Q: What does PBEsol+SOC give for Ni6CuAu (#10)?
A: The D(E) averaged from about 0.2 eV below to about 0.2 eV above EF is 1.528 states/eV per atom, the largest on-site spin moment is 0.548 μB and the largest absolute orbital contribution to an atom's magnetic moment is 0.062 μB.